Computed values

Crystal; Symmetry; Case; Theory; Elastic stiffness c11 [GPa]; Elastic stiffness c12 [GPa]; Elastic stiffness c44 [GPa]
STaTe; F-43m, No. 216; constrained to the ReSTe lattice; PBEsol; 31.34; 114.7; -25.21